Ag3PdAl3 (space group I4mm); EAM (force field); maximum zone-centre phonon frequency ω_max of the modelled cell: 241.4 cm⁻¹
trigonal ZnCd5O6 (space group P31m); SevenNet-0+D3(BJ) (machine-learned potential); maximum zone-centre phonon frequency ω_max of the modelled cell: 485.8 cm⁻¹; alloy formation enthalpy from the P63mc parent compounds ZnO and CdO: 3.224 meV/atom